First-principles data

Crystal  Space group  System  Functional  Remark  Result
SnAl₂CdSb₄  Cm  -  PBEsol  -  unit-cell edge length a 14.85 Å; length of lattice vector b 4.474 Å; lattice parameter c 7.744 Å; crystal density 5.059 g/cm³; mean nearest-neighbour (NN) spacing 2.698 Å; ∠(a, c) of the conventional cell 99.87 deg
TiMoN2  P-6  +4.5% biaxial strain in the (0001) plane  PET-OMat-S (machine-learned potential)  -  energy relative to the unstrained structure 68.62 meV/atom; mean in-plane stress σ∥ (positive = tensile) 21.61 GPa
Bi₃Sb₅  Cm  -  PBEsol  -  theoretical bandgap 0.00 eV
HgCd₅S₃Se₃  Cm  +1% biaxial strain in the (001) plane  PBEsol  -  theoretical direct band gap 0.439 eV
ZrSiC₂  R3m  +2.25% uniaxial strain along [0001], other dimensions held  HSE06@PBE  -  theoretical bandgap 1.76 eV
Al₂W  Cmmm  on the lattice of TiAl2  PBE  -  DOS within ~0.2 eV of EF 0.739 states/eV per atom
alpha-zirconium  P6₃/mmc  -  PW91  -  DOS within ~0.2 eV of EF 1.009 states/eV per atom; avg. Fermi velocity vF 3.405 10⁵ m/s; polarization-averaged intraband plasma energy 4.160 eV; in-plane Drude plasma frequency 3.977 eV; intraband plasma energy for polarisation parallel to the c axis 4.505 eV; bulk resistivity × MFP, directional mean 12.49 10⁻¹⁶ Ω m²
TiNi3GeSi3  Pm  +4.5% biaxial strain in the (001) plane  PBE  -  cell volume per atom 13.9 Å³/atom
Al₂Ga  I4/mmm  -  PET-OMAD-S (machine-learned potential)  -  cell volume per atom 16.5 Å³/atom
niobium phosphide  I4₁md  +2% biaxial strain in the (001) plane  PBE  -  energy relative to the unstrained structure 13.79 meV/atom; mean in-plane stress σ∥ (positive = tensile) 7.016 GPa
ScBi2FeO6  R3  -  PBEsol  -  unit-cell edge length a 5.644 Å; lattice parameter c 14.07 Å; crystal density 7.891 g/cm³; mean nearest-neighbour (NN) spacing 2.060 Å; minimum first-shell coordination distance d_min of Sc 2.039 Å; longest center-to-vertex distance in the Sc coordination polyhedron 2.181 Å
SnCdSTe  P3m1  -  PBE  doubtful: it includes the strain energy of another functional's geometry  ΔEf -0.29 eV/atom